| Formula | Symmetry | Functional | Remark | ΔHf [eV per atom] | measured |
|---|---|---|---|---|---|
| TiMo₂SiC₄ | P3m1 | TM | - | 0.13 | - |
| AuSn | P2/m | rev-vdW-DF2 | doubtful: it includes the strain energy of another functional's geometry | 0.04 | AuSn (hexagonal, P63/mmc): formation enthalpy = -30.5 kJ/mol, or -0.158 eV/atom (298 K) |
| Hf₂S₂SeTe | P3m1 | rev-vdW-DF2 | - | -1.45 | - |
| ZrNbAs₂ | P6₃mc | AM05 | doubtful: it includes the strain energy of another functional's geometry | -0.82 | - |
| Nb₂TiC₃ | Immm | PBEsol | - | -0.76 | - |
| K₃TlIn₂I₆ | Cm | MS2 | doubtful: it includes the strain energy of another functional's geometry | -1.06 | - |
| ordered PbSe₀.₂Te₀.₈ | R3m | r2SCAN | - | -0.36 | - |
| Ti₂TaNbGe₂ | P4̄m2 | optB86b-vdW | - | -0.47 | - |
| Al₄P₂AsSb | P4̄m2 | r2SCAN+D4 | doubtful: it includes the strain energy of another functional's geometry | -0.53 | - |
| CuGePAs | R3m | LDA | doubtful: it includes the strain energy of another functional's geometry | 0.00 | - |
| Ta₂Ru₂CN₃ | Pmm2 | AM05 | doubtful: it includes the strain energy of another functional's geometry | -0.45 | - |
| Ta₃W₂Ru | P4/mmm | PBEsol | - | -0.22 | - |